DFT results

Within r2SCAN+rVV10, WSe2 [P63/mmc] (2H polytype, in shear on (0001) along [1-100], other stresses relaxed) is found to have a gap between the layers (at 0% shear strain) of 3.254 Å, a gap between the layers (at 1.4% shear strain) of 3.256 Å, a gap between the layers (at 2.4% shear strain) of 3.264 Å, a gap between the layers (at 3% shear strain) of 3.270 Å, a gap between the layers (at 3.5% shear strain) of 3.272 Å and a gap between the layers (at 4.4% shear strain) of 3.289 Å.